rearranged form of amorphous Al2O3 with F, recoil ejection of O from the surface, kick along the outward normal to the O atom, which has 3 O-Al bonds to the surface and lies 1.41 Å below the highest atom, 1.11 nm² cell at 0 K, one trajectory after a recoil of 12.66 eV
functional: r2SCAN molecular dynamics
remark: a learned potential made the glass
strongest attractive force pulling the oxygen atom back towards the surface: 7.54 eV/Å
oxygen height increase Δh at peak force: 1.25 Å
outgoing angle θ<sub>out</sub> measured from the normal as the O gets clear of the surface: 22 deg
lateral translational energy of O upon detachment from the surface: 0.14 eV
total kinetic energy of the slab atoms at the moment the O comes clear: 0.56 eV
largest substrate-atom displacement u<sub>max</sub> at the instant the emitted O gets clear: 0.53 Å